## BiZn4Au3Sr2 [P-4m2]
r²SCAN results
heat of formation: -0.49 eV/atom